Within WC, rock-salt NaF (space group Fm-3m) is found to have a mean electron mass of 0.56 m_e.